Crystal & Symmetry & Method & Formation energy from the elements [eV/atom] \\
\hline
MnCo & P-6m2, #187 & LDA & -0.08 \\